PET-OMat-S (machine-learned potential) run on Pb₄Se₂Sn₃Te₅ (R3m, no. 160), -2.25% biaxial strain in the (0001) plane finished: energy relative to the unstrained structure = 5.486 meV/atom, average in-plane normal stress (+ tensile, − compressive) = -1.110 GPa
LAK run on Ba2Ru4As3P (Amm2) (remark: doubtful: it includes the strain energy of another functional's geometry) finished: ΔHf = -0.9 eV per atom
GGA-PBEsol run on Ge₂Pt₂Zn (P3̄m1, no. 164) finished: calculated electronic band gap = 0.0 eV
PET-OMat-S (machine-learned potential) run on Ag2HgSnSTe3 (Cm) finished: V/N = 32 Å3/atom
PET-OMAD-S (machine-learned potential) run on RuCu5Al (R3m) finished: V/N = 12 Å3/atom
LAK run on N₄Rb₂TiW (I4̄, no. 82), -1% biaxial strain in the (001) plane finished: electron effective mass m* = 0.60 m_0
M06-SX run on Cs2UI6 (P-3m1) finished: calculated electronic band gap = 3.2 eV
HSE run on Al₃In₄N₇ (R3m, no. 160) finished: ΔHf = -0.3 eV per atom
r²SCAN run on CoZn (P4/mmm, no. 123) (remark: doubtful: it relaxed to a cell whose proportions differ from the given one's by over 8%) finished: magnetic moment per atom = 0.8 μ_B/atom
MACE-MPA-0 (machine-learned potential) run on Mg2ScPt9 (R-3m) finished: incompressibility = 173 GPa
SOGGA run on Ag₃Sr (Pnma, no. 62) finished: ΔHf = -0.2 eV per atom
GGA-PBEsol run on Br₂CuFeI₂ (P1, no. 1), -2% biaxial strain in the (010) plane finished: directionally averaged hole effective mass (harmonic mean) = 1.309 m_0, maximum local spin moment = 3.459 μ_B, energy relative to the unstrained structure = 1.820 meV/atom, average in-plane normal stress (+ tensile, − compressive) = -0.478 GPa
r²SCAN run on Y3Sc3Al2N8 (R3m), +1.5% uniaxial strain along [1-100] finished: energy relative to the unstrained structure = 2.157 meV/atom, tension-positive uniaxial stress = 3.825 GPa
rSCAN run on LiICl2 (P63/mmc), at 2 GPa finished: electron effective mass m* = 0.51 m_0
PET-OMAD-S (machine-learned potential) run on CdMg₂Te₄Zn (Cm, no. 8) finished: ΔHf = -0.6 eV per atom
PET-OMat-S (machine-learned potential) run on Ce₃FeIn (Pm3̄m, no. 221) (remark: without LO-TO splitting) finished: highest Γ-point phonon frequency = 126 cm^-1
HSE run on HfO₆Sr₂Ti (I4/m, no. 87), +4.5% shear strain between [001] and [110] finished: electron effective mass m* = 0.70 m_0
mBJ run on BeHg₂Te₃ (Cmc2₁, no. 36) finished: electron effective mass m* = 0.11 m_0
r²SCAN run on AgCu₂In₂Ni (P3m1, no. 156) finished: ΔHf = 0.0 eV per atom
MACE-MPA-0 (machine-learned potential) run on CdZnO2 (P3m1), -1% uniaxial strain along [1-100] finished: energy relative to the unstrained structure = 0.359 meV/atom, tension-positive uniaxial stress = -0.791 GPa
PET-MAD-S 1.6 (machine-learned potential) run on Cu₂MgPd₅ (I4/mmm, no. 139) finished: shear modulus (VRH average) = 44.74 GPa, isotropic Young's modulus in the Voigt–Reuss–Hill (VRH) scheme = 121.4 GPa, C11 = 191.6 GPa, C12 = 96.04 GPa, C13 = 134.3 GPa, C33 = 158.9 GPa
r²SCAN run on La2Y3LuO9 (P3m1), -0.8% biaxial strain in the (10-10) plane finished: V/N = 14 Å3/atom
rev-vdW-DF2 run on I₂La₂Pb (R3̄m, no. 166) finished: ΔHf = -1.3 eV per atom
BLYP run on Al₃Co₃NbTi (Pmm2, no. 25) finished: calculated electronic band gap = 0.0 eV